First-principles data

| Compound | System | Functional | Remark | Result |
|---|---|---|---|---|
| silicon | Pt$_{Si}$-F$_{i}$ associate, charge 0, spin 1/2, about Cs symmetry, nucleus: Si with 4 Si at 2.35 to 2.37 Å, 3.81 Å from the atom with the most spin, mean of 2 alike | PBEsol on HSE06 geometries | not a gapped ground state in this method; sensitive to the k-mesh | net spin on the atom (in its Voronoi cell) 0.030 electrons |
| initially bare Mo(100), after adsorbing 30.3 F per nm² | 0.79 nm² cell | r2SCAN+rVV10 | a rebuilt layer, which a real surface needn't reach; from a provisional projection; its electronic state is in doubt; r2SCAN+rVV10's magnetism here may be an artefact | mean ICOHP of the intact back bonds to Mo before the modification (surface Mo bonded to 1 F of the added atoms) -2.03 eV; mean ICOHP of the intact back bonds to Mo after the modification (surface Mo bonded to 1 F of the added atoms) -2.19 eV |
| aqueous-phase scission of the silicon–germanium bond in SiF$_3$-GeH$_3$ (a molecular model for SiGe) by the OH⁻ ion | 1 M etchant, 3 more waters treated explicitly, associative channel | ωB97M-V/SMD//B3LYP-D4 | this method missed its lab check; ωB97M-V's barriers for Ge and SiGe are far above those from measured etch rates | gas-phase electronic part of the Gibbs energy barrier at 25 °C 35.2 kJ/mol; continuum solvation part of the Gibbs energy barrier at 25 °C 23.5 kJ/mol; zero-point part of the Gibbs energy barrier at 25 °C -8.3 kJ/mol; thermal enthalpy part of the Gibbs energy barrier at 25 °C -0.9 kJ/mol; entropic (-TΔS) part of the Gibbs energy barrier at 25 °C 0.9 kJ/mol |
| gas-phase ion-pair formation e⁻ + BMe2(NHMe) → BMe2⁺ + NHMe⁻ + e⁻ | - | PBE0-D3(BJ)//ωB97X-D3(BJ) | not checked against measurements | thermochemical threshold energy at 0 K 11.21 eV |
| HI adsorbed on amorphous Al2O3 with 7.2 OH per nm² | coverage 0.90 per nm², reacted: split into I (unbound) and H (on O), 1 I-H bond opened | RPBE-D3//r2SCAN+rVV10 | not checked against measurements; one small patch, and a learned potential made the glass; the surface is metastable, as it has a lower form; other products may be lower | reactive adsorption energy from the gas (negative if exothermic) -1.21 eV |
| Si vacancy near the interface of SiO2 on 4H-SiC(11-20) | interface 2, 6.8 Å deep in SiC (4H polytype), site with C coordination number 4 | HISS | one site in one model; the defect moves or rebonds away from this site; the same calculation in HSE06 missed its lab check | effective correlation energy U (charge +1) 0.85 eV; effective correlation energy U (charge 0) -0.32 eV; effective correlation energy U (charge -1) 0.83 eV |
| InGaZnO$_4$ (amorphous, low density, 5.53 g/cm³) | O atom (bonded to 2 In and 1 Ga; 2.68 Å from the defect) at an O vacancy holding two H (charge +2; as one H on metal and a hydroxyl; the missing O was bonded to 1 In, 1 Ga and 1 Zn; nearest metals Zn at 1.9 Å, In at 2.1 Å, Ga at 2.7 Å, Zn at 3.4 Å and Zn at 3.4 Å) | r2SCAN | such values missed their lab check; a learned potential made the glass | quadrupole coupling C_Q of ¹⁷O 5.48 MHz; field-gradient asymmetry η 0.04 |
| clean Cu(111) surface | reaction Ru(dmbd)(CO)3 → Ru(dmbd)(CO)2* + CO* (Ru(dmbd)(CO)3 = tricarbonyl(2,3-dimethylbutadiene)ruthenium) at a full inhibitor layer of butanethiol (bound by BuSH → C4H9S* + ½ H2; 6.1 per nm²), less one molecule per cell,, slab cell with a surface area of 1.48 nm² | r2SCAN+rVV10 | not checked against measurements; a higher saddle may lie on the way; the inhibitors move aside, over an unknown barrier; the top may be a constrained point on the way into the layer | transition-state energy (relative to the separated reactants) 1.97 eV |